Simulation summary

According to DFT-PBEsol, ordered Cd0.5Zn0.5S [P3m1] has a theoretical minimum direct energy gap of 1.313 eV.
According to DFT-PBEsol, ScAlBN3 [P3m1] has a theoretical VBM–CBM gap of 2.66 eV.
At the DFT-PBEsol level, Li2TaNbO6 [R3] (+1% biaxial strain in the (0001) plane) shows a directionally averaged hole effective mass (harmonic mean) of 2.093 m0, a ΔE vs. the undeformed cell of 1.138 meV/atom and a direction-averaged in-plane stress σ_ip (positive for tension) of 2.198 GPa.
At the DFT-r2SCAN level, rorisite (CaFCl) [P4/nmm] (+3.6% biaxial strain in the (100) plane, other dimensions held) shows a ΔE vs. the undeformed cell of 14.66 meV/atom and a direction-averaged in-plane stress σ_ip (positive for tension) of 3.774 GPa.
At the CHGNet 0.3.0 (machine-learned potential) level, Ca [P63/mmc] (remark: without LO-TO splitting) shows a highest optical phonon frequency at Γ of 129 cm^-1.
According to DFT-r2SCAN, K6Si2O7 [P21/c] (+2.4% uniaxial strain along [010], other dimensions held) (remark: doubtful) has a directionally averaged hole effective mass (harmonic mean) of 8.986 m0.
At the CHGNet 0.3.0 (machine-learned potential) level, tetragonal hafnium dioxide shows a lowest optical-branch frequency at the BZ center (negative for an imaginary mode) of -42.21 cm^-1.
According to HSEsol, Ba2InPO6 [P4/mmm] has a theoretical minimum direct energy gap of 2.834 eV.
At the PBE+D3(BJ) level, vanadium diselenide [P-3m1] (remark: not the ground state) shows a density of states N(E) averaged over approximately E_F ± 0.2 eV of 0.630 states/eV per atom, a mean carrier speed at the Fermi energy of 3.383 10⁵ m/s, a spin polarisation in the vicinity of the Fermi level of -0.61 % and a largest single-site spin moment (m_max) of 0.516 μ_B.
According to DFT-PBE, MgBiSbSe4 [C2/m] (+2% uniaxial strain along [100]) has a lattice parameter along the a axis of 13.74 Å, a b-axis lattice constant of 4.052 Å, a length of lattice vector c of 15.89 Å, a ρ of 5.586 g cm⁻³, a mean nearest-neighbour distance of 2.705 Å and a distance from selenium to the closest atom in its first coordination shell of 2.635 Å.
According to SevenNet-0 (machine-learned potential), Li4Co3OF8 [Cm] (+1% biaxial strain in the (100) plane) has a ΔE vs. the undeformed cell of 0.734 meV/atom and a direction-averaged in-plane stress σ_ip (positive for tension) of 1.159 GPa.
According to DFT-PBEsol, monoclinic InGaO3 has a distance from indium to the closest atom in its first coordination shell of 2.109 Å and a longest center-to-vertex distance in the In coordination polyhedron of 2.245 Å.
According to PBE+D2, ordered AlAs0.5Sb0.5 [P3m1] has an electron effective mass m* of 0.10 m0.
According to HSE06@PBE, wurtzite aluminium phosphide has a theoretical minimum direct energy gap of 3.149 eV. In the lab, AlP (F-43m) shows a smallest direct gap of 3.62 eV.
According to DFT-PBE, CoAu3AgCd3 [P4mm] (-0.8% uniaxial strain along [001]) has an average transverse strain of 0.381 %.
According to DFT-PBEsol, Ca3PSb [Pmm2] (-2.25% biaxial strain in the (010) plane) has a lowest optical-branch frequency at the BZ center (negative for an imaginary mode) of 57.07 cm^-1.
According to revPBE, TaIrO4 [Cmmm] has a lowest optical-branch frequency at the BZ center (negative for an imaginary mode) of 37.32 cm^-1.
According to DFT-r2SCAN, ordered Si0.5Sn0.5 [Pm-3m] has a ρ of 5.809 g cm⁻³, a mean nearest-neighbour distance of 3.009 Å, a lattice parameter along the a axis of 3.475 Å and a min. NN distance for Sn of 3.009 Å.
At the PBE+D3 level, Sb2Se2Te [R-3m] (+3% biaxial strain in the (0001) plane) shows a lowest optical-branch frequency at the BZ center (negative for an imaginary mode) of 54.42 cm^-1.
At the DFT-PBE level, CdI2-type rhodium ditelluride (+2.4% biaxial strain in the (0001) plane, other dimensions held) shows a lowest optical-branch frequency at the BZ center (negative for an imaginary mode) of 98.40 cm^-1.
According to DFT (LDA), tantalum ditelluride [P63/mmc] has a density of states N(E) averaged over approximately E_F ± 0.2 eV of 0.921 states/eV per atom.
According to PBE0@PBE, Cd3SeTe2 [I-4m2] (+0.8% biaxial strain in the (001) plane) (remark: doubtful: the k-mesh, or the interpolation on it, may be too coarse) has a theoretical minimum direct energy gap of 1.942 eV.
At the DFT-PBE level, Zr2SnPtS8 [C2/c] shows an electron effective mass m* of 0.73 m0.
At the DFT-r2SCAN level, InBN2 [R3m] shows a V/N of 10.6 A^3/atom.
At the DFT-PBE level, TiSiC2 [P63mc] shows an electron effective mass m* of 0.70 m0.
At the DFT-PBEsol level, PZT 50/50 [P4mm] (-3% uniaxial strain along [110]) (remark: doubtful: it relaxed to a cell whose proportions differ from the given one's by over 8%) shows a V/N of 13.4 A^3/atom.
At the DFT-PBE level, Cs2Cd3As2Se [P6/mmm] shows a ρ of 2.787 g cm⁻³, a mean nearest-neighbour distance of 3.141 Å, a lattice parameter along the a axis of 8.640 Å, a length of lattice vector c of 7.665 Å and an average of the 3 shortest interatomic distances from the As site of 2.494 Å.
At the LDA (VWN) level, AuZn3 [Pm-3m] (remark: doubtful) shows a density of states N(E) averaged over approximately E_F ± 0.2 eV of 0.275 states/eV per atom.
At the DFT-r2SCAN level, InGaNAs [R3m] shows a V/N of 18.9 A^3/atom.
At the DFT-PBE level, magnesium metatitanate [C2/m] shows a directionally averaged hole effective mass (harmonic mean) of 2.642 m0.
According to PET-OMat-S (machine-learned potential), ordered SnS0.5Se0.5 [R-3m] (-1.5% biaxial strain in the (11-20) plane, other dimensions held) has a ΔE vs. the undeformed cell of 4.403 meV/atom and a direction-averaged in-plane stress σ_ip (positive for tension) of -1.872 GPa.
According to DFT-PBEsol, Nb4N [Pm-3m] has a density of states N(E) averaged over approximately E_F ± 0.2 eV of 0.955 states/eV per atom, an elastic stiffness constant C11 of 261.8 GPa, an elastic stiffness constant C12 of 212.3 GPa and an elastic stiffness constant C44 of -11.48 GPa.